Computed values

crystal & symmetry & system & method & remark & surface energy γ [J m⁻²] \\
\hline
NiRh$_{4}$(101) & I4/m, No. 87 & t$_{film}$ = 9.4 Å & hybrid DFT (HSE06) & doubtful: it includes the strain energy of another functional's geometry & 2.56 \\